crystal & symmetry & system & theory & remark & electron affinity [eV] \\
\hline
In3Ga3STe5 & - & neutral Ga monovacancy (next to 1 In and 3 Te) in a sheet, supercell size: 60 atoms & sX-LDA & doubtful & 5.2 \\
Au2ZnAt4 & I-42m & (101) surface, 5.7 Å film & HSEsol & - & 2.8 \\
Ba2NH(11-20) slab & P-3m1 & 9.6 Å thin film & r2SCAN meta-GGA & - & 1.0 \\
WMoTe3Se & - & 2D sheet & DFT (PBEsol) & doubtful & 3.6 \\